{"formula": "tantala", "sg": "Cmmm, No. 65", "case": "-2% (100) biaxial strain", "xc": "DFT (PBE)", "maximum distance from O to its first-shell neighbors [Å]": 2.194, "out-of-plane strain normal to (100) [%]": 1.381}
{"formula": "ScAlO3", "sg": "C2/m", "case": "+1.5% biaxial strain in the (001) plane", "xc": "DFT (LDA)", "maximum distance from O to its first-shell neighbors [Å]": 2.312, "out-of-plane strain normal to (001) [%]": -1.084}
{"formula": "ordered Ta0.5Nb0.5O2", "sg": "P21/c, No. 14", "case": "uniaxially strained by +3% along [100]", "xc": "DFT (r2SCAN)", "maximum distance from O to its first-shell neighbors [Å]": 2.112, "mean lateral strain ε_lat [%]": -1.172}
{"formula": "ordered Ge0.75Si0.25O2", "sg": "C2/m, No. 12", "case": "uniaxially strained by +1.5% along [100]", "xc": "DFT (PBEsol)", "maximum distance from O to its first-shell neighbors [Å]": 1.935, "mean lateral strain ε_lat [%]": -0.470}
{"formula": "double perovskite Ca2FeMoO6", "case": "+1.5% (010) biaxial strain", "xc": "DFT (PBEsol)", "remark": "doubtful", "maximum distance from O to its first-shell neighbors [Å]": 1.948, "out-of-plane strain normal to (010) [%]": -1.495}
{"formula": "orthorhombic-I HfO2", "sg": "Pbca", "case": "-0.8% biaxial strain in the (001) plane", "xc": "DFT (PBEsol)", "maximum distance from O to its first-shell neighbors [Å]": 2.201, "out-of-plane strain normal to (001) [%]": 0.578}
{"formula": "ordered Sn0.25Ge0.25Si0.5O2", "sg": "Immm, No. 71", "case": "at 6 gigapascals", "xc": "DFT (PBEsol)", "maximum distance from O to its first-shell neighbors [Å]": 1.992, "change in cell volume [%]": -2.297}
{"formula": "ordered MoTa0.5Nb0.5O4", "sg": "Cmm2, No. 35", "xc": "DFT (LDA)", "maximum distance from O to its first-shell neighbors [Å]": 2.074}